Calculations on NiSbO2I (P21/m) with r²SCAN+U+rVV10 shifted to the HSE06 gap yield a calculated offset of the absorption onset above the band gap of 0.39 eV, an energy at which direct absorption first reaches 10 per micrometre of 3.47 eV, an optical absorption coefficient for vertical transitions at a wavelength of 589 nm of 0.00 per μm and a photovoltaic efficiency limit of a 0.5 μm film from direct optical transitions of 11.3 %.

Calculations on Fe6OF11 (Amm2, orthorhombic) with r²SCAN+U yield a bulk modulus of 115 GPa.

Calculations on La2CuScSe5 (Cmc2_1, orthorhombic) with r²SCAN shifted to the HSE06 gap yield a refractive index at 589 nm for light polarized along a of 3.00, a refractive index n along [010] at λ = 589 nm of 3.26 and a n (E ∥ c, λ = 589 nm) of 3.09.

With r2SCAN, we obtain for ScNi2Si2 (I4/mmm, tetragonal) a wavelength of the reflectance dip of 470 nm and a reflectivity at the bottom of the spectral dip of 39 %.

Calculations on MgMnO2 (R-3m, rhombohedral) with r²SCAN+U yield a ΔE_hull of 18 meV atom⁻¹ and a ρ_calc of 4.55 g cm⁻³.

Calculations on NbPt6Sn (P4/mmm) with r2SCAN yield an intraband plasma frequency of 3.00 eV, an rms Fermi velocity ⟨v_F²⟩^(1/2) of 2.97 ×10⁵ m/s, a ρ0 × λ of 18.4 ×10⁻¹⁶ Ω m², a smallest intraband plasma frequency of 2.86 eV, a maximum plasma energy ħω_p of 3.26 eV and a resistivity–mean free path product along the best axis of 16.7 ×10⁻¹⁶ Ω m².

With r²SCAN+rVV10 shifted to the HSE06 gap, we obtain for CaMg2Br6 (C2/m) an index of refraction at 37° to the a-axis for a wavelength of 589 nm of 1.83, a refractive index n along [010] at λ = 589 nm of 1.86 and a principal index of refraction at λ = 589 nm with vibration direction 48° from c of 1.86.

With r²SCAN+rVV10, we obtain for ordered VTe1.5Se0.5 (C2/m, monoclinic) an occupation n_4p per Se atom of 4.5 and an occupied Se 4p band center relative to the Fermi level of -3.34 eV.

Calculations on CdMn3Cl8 (R-3m) with r²SCAN+U+rVV10 yield an avg. Bader charge (Cd) of 1.21 e, an avg. Bader charge (Mn) of 1.45 e and an avg. Bader charge (Cl) of -0.70 e.

With r²SCAN+rVV10, we obtain for Ba3Sr2Bi3 (P6_3/mcm, hexagonal) a shear modulus G of 19.0 GPa, a modulus of elasticity in tension of 46.6 GPa, a ν of 0.22, a ρ_calc of 6.09 g cm⁻³, a bulk modulus −V(∂P/∂V) of 27.4 GPa and a universal anisotropy index A^U of 0.32.

With r2SCAN, we obtain for CaMgGa2Al (I-4m2, tetragonal) a shear modulus G of 46.2 GPa, a modulus of elasticity in tension of 110 GPa, a ν of 0.19, a ρ_calc of 3.67 g cm⁻³, a bulk modulus −V(∂P/∂V) of 58.2 GPa and a universal anisotropy index A^U of 0.08.

Calculations on Cs2MoO2F4 (Cmc2_1, orthorhombic) with r2SCAN yield a formation energy from the elements of -2.81 eV/atom.